We ran r²SCAN on ordered SrZn$_{0.5}$Cd$_{1.5}$GeSi (space group C2) and found that its a-axis length is 6.413 angstrom, its lattice parameter b is 10.84 angstrom, its c-axis length is 6.417 angstrom, its crystal density is 5.802 g/cm^3, its mean nearest-neighbour distance is 2.719 angstrom and its lattice angle β of the conventional cell is 90.22 degrees. We ran HSE on ordered YSc$_{0.5}$Ga$_{0.5}$N$_2$ (space group Pmmm) and found that its softest optical mode frequency at q = 0 (negative if unstable) is -225.9 1/cm.